First-principles data

GGA-PBE gives orthorhombic AlCuAsBr [I2_12_12_1] an orientationally averaged effective hole mass (harmonic average) of 0.732 m_0, a Voigt–Reuss–Hill shear modulus of 13.47 GPa, a Hill-averaged Young's modulus of 34.57 GPa, a ν_VRH of 0.283 and a speed of sound (longitudinal, polycrystalline) of 3.359 km/s.
GGA-PBEsol predicts that orthorhombic BiInF4 [Cmmm] (remark: doubtful) has an orientationally averaged effective hole mass (harmonic average) of 0.861 m_0.
GGA-PBEsol gives trigonal GaCu2ScO4 [P-3m1] (remark: doubtful) an orientationally averaged effective hole mass (harmonic average) of 1.042 m_0.
GGA-PBE gives α-quartz silica [P3_221] (+1.2% biaxial strain in the (0001) plane) (remark: doubtful) an orientationally averaged effective hole mass (harmonic average) of 3.417 m_0.
PW91 predicts that Pb2HfSnO6 [P4/mmm] has an orientationally averaged effective hole mass (harmonic average) of 1.676 m_0.
GLLB-SC predicts that orthorhombic Cd2Be2Se3Te [Pmm2] (remark: doubtful) has an orientationally averaged effective hole mass (harmonic average) of 0.557 m_0.
PBE+rVV10L predicts that tetragonal PbGeTi2O6 [I4mm] (-3% biaxial strain in the (001) plane, other dimensions held) has an orientationally averaged effective hole mass (harmonic average) of 0.710 m_0.
GLLB-SC predicts that cubic BTO (+2% uniaxial strain along [001]) (remark: doubtful) has an orientationally averaged effective hole mass (harmonic average) of 1.247 m_0.
GGA-PBE gives monoclinic VNbO5 [Cm] (-1.2% biaxial strain in the (001) plane) (remark: doubtful) an orientationally averaged effective hole mass (harmonic average) of 2.075 m_0.
GGA-PBE predicts that MgZnO2 [P3m1] (+3% biaxial strain in the (0001) plane, other dimensions held) has an orientationally averaged effective hole mass (harmonic average) of 1.111 m_0.
r2SCAN+D3(BJ) predicts that Cd4Zn2S5Te [P3m1] has an orientationally averaged effective hole mass (harmonic average) of 0.319 m_0, a Voigt–Reuss–Hill shear modulus of 19.56 GPa, a Hill-averaged Young's modulus of 53.14 GPa, an elastic stiffness coefficient c11 of 93.86 GPa and an elastic stiffness coefficient c12 of 47.72 GPa.
BLYP gives P2Se5 [Fdd2] an orientationally averaged effective hole mass (harmonic average) of 0.877 m_0.
DFT-LDA gives hexagonal MoSSe [P-6m2] (+3% uniaxial strain along [11-20], other dimensions held) an orientationally averaged effective hole mass (harmonic average) of 0.752 m_0.
AM05 predicts that cubic sodium hexafluoroyttrate [Fm-3m] (remark: doubtful) has an orientationally averaged effective hole mass (harmonic average) of 4.505 m_0.
GGA-PBE gives monoclinic Al3InP2As2 [Pm] (+1.6% biaxial strain in the (001) plane) an orientationally averaged effective hole mass (harmonic average) of 0.206 m_0, an energy relative to the unstrained structure of 5.436 meV atom⁻¹ and a mean in-plane stress σ∥ (positive = tensile) of 2.284 GPa.
DFT-LDA gives monoclinic SnGe3Se4 [Pm] (-0.75% biaxial strain in the (001) plane) an orientationally averaged effective hole mass (harmonic average) of 0.365 m_0.
GGA-PBE predicts that tetragonal TiHfSi2O8 [I-4m2] has an orientationally averaged effective hole mass (harmonic average) of 2.263 m_0.
optB88-vdW predicts that orthorhombic Ti2HfPb3O9 [Cmmm] (at 4 GPa) (remark: doubtful) has an orientationally averaged effective hole mass (harmonic average) of 0.463 m_0.
GGA-PBE gives LaLuAl2O6 [P-3m1] (+1.5% biaxial strain in the (11-20) plane) an orientationally averaged effective hole mass (harmonic average) of 1.900 m_0, an energy relative to the unstrained structure of 3.535 meV atom⁻¹ and a mean in-plane stress σ∥ (positive = tensile) of 3.092 GPa.
GGA-PBEsol predicts that orthorhombic TiHfPb2O6 [Pmm2] (-2% uniaxial strain along [010]) has an orientationally averaged effective hole mass (harmonic average) of 0.471 m_0, an energy relative to the unstrained structure of 3.605 meV atom⁻¹ and a uniaxial stress (tension positive) of -4.155 GPa.
PBE+D3(BJ) gives Al8Te2Se3S3 [P3m1] an orientationally averaged effective hole mass (harmonic average) of 0.311 m_0.
GGA-PBEsol gives rhombohedral NbTaLi2O6 [R3] an orientationally averaged effective hole mass (harmonic average) of 2.099 m_0.
GGA-PBE gives orthorhombic Ti2ZrHfO8 [Pmm2] (+4.5% shear strain between [001] and [010]) an orientationally averaged effective hole mass (harmonic average) of 1.861 m_0.
WC gives Ba2LaPO6 [Fm-3m] an orientationally averaged effective hole mass (harmonic average) of 1.617 m_0.
DFT-LDA predicts that trigonal Al2GaN3 [P3m1] has an orientationally averaged effective hole mass (harmonic average) of 0.704 m_0.
rev-vdW-DF2 gives rhombohedral manganese phosphorus triselenide [R-3] (+3% shear strain between [11-20] and [1-100]) (remark: doubtful) an orientationally averaged effective hole mass (harmonic average) of 1.014 m_0.
GGA-PBEsol predicts that monoclinic AlGaO3 [Cm] (+1% biaxial strain in the (100) plane) has an orientationally averaged effective hole mass (harmonic average) of 3.422 m_0, an energy relative to the unstrained structure of 1.531 meV atom⁻¹ and a mean in-plane stress σ∥ (positive = tensile) of 2.627 GPa.
DFT-LDA predicts that monoclinic WMoTe4 [C2/m] (+3.6% uniaxial strain along [010]) has an orientationally averaged effective hole mass (harmonic average) of 1.192 m_0.
GGA-PBEsol gives orthorhombic AlGa3As3Sb [Pmm2] an orientationally averaged effective hole mass (harmonic average) of 0.072 m_0.
GGA-PBEsol gives rhombohedral SnTiBiNaO6 [R3] (-3% uniaxial strain along [11-20]) an orientationally averaged effective hole mass (harmonic average) of 1.627 m_0, an energy relative to the unstrained structure of 6.275 meV atom⁻¹ and a uniaxial stress (tension positive) of -5.173 GPa.
r2SCAN meta-GGA predicts that rutile zinc fluoride [P4_2/mnm] (-3% uniaxial strain along [001]) (remark: doubtful) has an orientationally averaged effective hole mass (harmonic average) of 1.712 m_0.
PBE+D3(BJ) predicts that γ-gallium selenide [R3m] (+2% biaxial strain in the (0001) plane) has an orientationally averaged effective hole mass (harmonic average) of 0.119 m_0, an energy relative to the unstrained structure of 5.984 meV atom⁻¹ and a mean in-plane stress σ∥ (positive = tensile) of 2.007 GPa. In the lab, GaSe (phase not stated) shows a hole mass of 0.5 m_e (density-of-states, approximate value, p-type, Hall constant).